Within r2SCAN+rVV10, a (1 0 0)-oriented cubic La3AlO surface (Pm-3m, cubic) (LaAl-terminated, with La2O beneath) is found to have a work function of 2.57 eV.

Within r2SCAN with HSE06 band edges, O substituting for P (O_P) in monoclinic Zn2Si2AsP3 (C2, monoclinic) (Wyckoff site 4c, atomic coordinates 0.25, 0.76, 0.27) is found to have a transition level above valence band (+1/-1) of 1.45 eV and a transition level below conduction band (+1/-1) of 0.45 eV.

Within r2SCAN+rVV10, a self-localized electron in B1 strontium sulphide (remark: no self-trapped carrier was found) is found to have a trapping energy of 0.00 eV.

Within HSE06 hybrid DFT, a vacancy on the Cl sublattice (V_Cl) in orthorhombic Cs5Nb2S4Cl9 (Immm, orthorhombic) (Wyckoff position 8l (0, 0.25, 0.13)) is found to have a transition level above valence band (+1/0) of 0.98 eV, a transition level below conduction band (+1/0) of 1.71 eV, a transition level above valence band (0/-1) of 1.65 eV and a transition level below conduction band (0/-1) of 1.04 eV.

A N interstitial complexed with S substituting for N (N_i–S_N) in wurtzite aluminum nitride was studied in r2SCAN meta-GGA (remark: S_N–N_i(+4) has rearranged away from the named sites; S_N–N_i(+4) may not be converged), where its binding energy (positive if they attract) (S_N(+1) + N_i(+3) → S_N–N_i(+4)) equals -0.77 eV.

Within r2SCAN meta-GGA, a (10-10)-oriented hexagonal LaPtIn surface (P-62m, hexagonal) (La-terminated, with Pt beneath) is found to have a tensile surface stress averaged over directions of 1.1 N/m.

Within r2SCAN with HSE06 band edges, S substituting for Se (S_Se) in triclinic RuMo2Se4 (P-1, triclinic) (2i site at (0.37, 0.63, 0.27), under the growth conditions most favorable for the defect) is found to have a formation energy with Fermi level in mid gap of 0.04 eV.

Within r2SCAN with HSE06 band edges, a vacancy on the Rh sublattice (V_Rh) in monoclinic RhAs2 (rhodium diarsenide) (P2_1/c, monoclinic) is found to have a unpaired electrons (charge 0) of 1, a unpaired electrons (charge -1) of 0.00 and a unpaired electrons (charge -2) of 1.

Within DD-RSH-CAM, a Ti interstitial (Ti_i) in normal spinel magnesium orthotitanate (remark: further charges may be stable) is found to have a transition level above valence band (+4/+2) of 4.07 eV, a transition level below conduction band (+4/+2) of 4.23 eV, a transition level above valence band (+2/-1) of 5.40 eV and a transition level below conduction band (+2/-1) of 2.90 eV.

The (110) surface of Mg2HgTe3 (Cc) (ending in Hg over Te and Mg and, on the other side, ending in Te over Hg, Te and Mg) was studied in r2SCAN+rVV10, where its mean surface energy equals 0.52 J/m² and its mean tensile surface stress averaged over directions equals 0.0 N/m.

Within r2SCAN+rVV10, a (0 0 1)-oriented monoclinic CaSb2F8 surface (C2/m, monoclinic) (Sb-terminated, with F beneath) is found to have a cleavage energy of 24.4 meV/Å² and a tensile surface stress averaged over directions of 0.0 N/m.

Within r2SCAN+rVV10, a (0 0 1)-oriented orthorhombic Ba3Al2As4 surface (Pnma, orthorhombic) (As-terminated, with 2 Al beneath) is found to have a surface energy of 0.83 J/m2.

Within DD-RSH-CAM, O vacancy in Li3SbO4 (P2/c) (site 4g at 0.26 0.14 0.02) (remark: further charges may be stable) is found to have a transition level above valence band (+2/0) of 3.89 eV and a transition level below conduction band (+2/0) of 3.17 eV.

Within r2SCAN+rVV10 with HSE06 band edges, C vacancy in C16H13ClO2S (P-1) (site 2i at 0.31 0.05 1.02, in equilibrium with the phases into which the crystal would decompose) is found to have a formation energy with Fermi level in mid gap of 1.00 eV.

a (1 0 0)-oriented monoclinic Ba3V4O13 surface (C2/c, monoclinic) (Ba-terminated, with 2 O beneath, from the bulk band edges) was studied in HSE06 hybrid DFT, where its ionization potential equals 6.62 eV.

Within HSE06 hybrid DFT, Cl substituting for O (Cl_O) in orthorhombic SrB2O4 (strontium metaborate) (Pbcn, orthorhombic) (8d site (0.09, 0.24, 0.59)) is found to have a transition level above valence band (+1/-1) of 4.60 eV and a transition level below conduction band (+1/-1) of 2.23 eV.